Au2Ag [Cmcm], Ag_i^0 center, 36-atom cell by vdW-DF-cx (remark: doubtful) => near-Fermi-level density of states (DOS, window half-width ≈ 0.4 eV) 0.261 states/eV per atom
AlB2-type ScB2 [P6/mmm], Mn substituting for Sc, 1 in 8 by r²SCAN+SOC => near-Fermi-level density of states (DOS, window half-width ≈ 0.4 eV) 0.274 states/eV per atom, maximum spin magnetic moment on a single atom 3.305 μB, maximum absolute local orbital moment 0.001 μB
Ba4Se2IBr [P2/m] by r²SCAN+D3(BJ)-ATM => near-Fermi-level density of states (DOS, window half-width ≈ 0.4 eV) 0.433 states/eV per atom
V3WCo4Ge4 [Pm] by HSE06 => near-Fermi-level density of states (DOS, window half-width ≈ 0.4 eV) 0.341 states/eV per atom, ΔE_mix vs. Pnma VCoGe and Pnma WCoGe -8.216 meV per atom